{"formula": "the gas-phase reaction SiHCl3 → SiHCl2 + Cl", "xc": "a collision-limit estimate on r²SCAN-D4//PBE0-D3(BJ)", "remark": "not checked against measurements", "log₁₀ of the upper-bound high-pressure-limit rate coefficient in s⁻¹ at 200 °C": -32.0, "log₁₀ of the upper-bound high-pressure-limit rate coefficient in s⁻¹ at 300 °C": -23.3, "log₁₀ of the upper-bound high-pressure-limit rate coefficient in s⁻¹ at 400 °C": -17.3}
{"formula": "InGaZnO4 with an amorphous structure", "case": "Ga atom (bonded to 4 O; 3.49 Å from the defect) at interstitial H (charge +1; as a hydroxyl; nearest metals Ga at 2.4 Å, Ga at 2.6 Å, In at 2.7 Å, In at 2.8 Å and In at 2.8 Å)", "xc": "r²SCAN", "remark": "not checked against measurements; a learned potential made the glass; without the cell's charged background, about 0.2 eV higher per unit of positive charge; with the core hole its sign may differ", "Ga 1s binding energy shift in the initial-state approximation, relative to the Ga mean in the pristine film [eV]": 0.00, "ΔE_B(Ga 1s, initial state) with respect to the same site in the defect-free cell [eV]": 0.18}
{"formula": "hydroxylated α-Al2O3(0001), with 5.1 terminal OH and 5.1 bridging OH per nm²", "case": "band of the bend of OH bonded to Al (mixed with the antisymmetric Al-O stretch of OH bonded to three Al; bend of OH bonded to three Al; 7 modes per cell), 1.4 nm² cell", "xc": "GGA-PBEsol", "remark": "not checked against measurements", "IR intensity per cell with the field normal to the surface [km/mol]": 500}
{"formula": "gas-phase dissociation WF5(OEt) → WF5 + OEt", "xc": "PBE0-D3(BJ)//ωB97X-D3(BJ)", "remark": "not checked against measurements; a structure keeps a stray imaginary mode", "bond dissociation energy (BDE) at 0 K [eV]": 3.79}
{"formula": "amorphous ternary oxide containing gallium and zinc in a mole ratio of 1 to 2", "case": "Ga atom (bonded to 4 O; 3.72 Å from the defect) at an O vacancy (charge 0; the missing O was bonded to 2 Ga and 1 Zn; nearest metals Ga at 1.5 Å, Ga at 1.6 Å, Zn at 2.0 Å, Zn at 2.7 Å and Zn at 3.6 Å)", "xc": "HSE06 on r²SCAN geometries", "remark": "such values missed their lab check; a learned potential made the glass", "⁷¹Ga quadrupolar coupling constant C_Q [MHz]": 14.9}
{"formula": "gaseous HfF(NH3)⁻", "case": "triplet, anion of: amminefluorohafnium", "xc": "ωB97X-D3(BJ)", "remark": "a ground state's spin is unsure; more diffuse functions might bind the anion more", "Hirshfeld charge of the hafnium atom [e]": -0.20, "Hirshfeld charge of the fluorine atom [e]": -0.34, "Hirshfeld charge of the ammine ligand [e]": -0.46, "Hirshfeld ρ_s(Hf)": 1.23, "Hirshfeld ρ_s(F)": 0.01, "Hirshfeld ρ_spin(NH3)": 0.76}
{"formula": "Mo(110) (clean surface)", "case": "reaction MoOF4 → MoF4* + O* at a full inhibitor layer of butanethiol (bound by BuSH → C4H9S* + ½ H2; 5.9 per nm²), less one molecule per cell,, surface cell area 1.54 nm², p = 10 Pa", "xc": "transition-state theory on rev-vdW-DF2//r²SCAN+rVV10", "remark": "not checked against measurements; from a constrained structure, not a true saddle; the inhibitors move aside, over an unknown barrier; the rate leaves out the wait in a deeper state, so may be far too fast; the top may be a constrained point on the way into the layer; with estimated vibrations", "log10(k_rev/s⁻¹) at 400 °C": -1.6, "log10 of the reaction probability at 400 °C": 0.0}
{"formula": "non-crystalline SiO2 with 4.1 surface OH per nm²", "case": "reaction O-H* + (O)2SiCl2* → (O)3SiCl* + HCl (later ligand exchange; following O-H* + SiCl4 → O-SiCl3* + HCl and then O-H* + O-SiCl3* → (O)2SiCl2* + HCl; the grafted Si is bonded to two O of the surface), 1.45 nm² simulation cell", "xc": "transition-state theory on RPBE//r²SCAN+rVV10", "remark": "r2SCAN+rVV10 missed its lab check on barriers; a higher saddle may lie on the way; may be largely strain; one patch of a glass that a learned potential made", "common logarithm of the reaction rate constant over the barrier (s⁻¹) at T = 100 °C": -16.5, "common logarithm of the reaction rate constant over the barrier (s⁻¹) at T = 200 °C": -10.5, "common logarithm of the reaction rate constant over the barrier (s⁻¹) at T = 300 °C": -6.5, "common logarithm of the reaction rate constant over the barrier (s⁻¹) at T = 400 °C": -3.8}